NaAs$_{2}$F$_{7}$ in C2, monoclinic
functional: GW (G₀W₀@r²SCAN)
calculated electronic band gap: 8.8 eV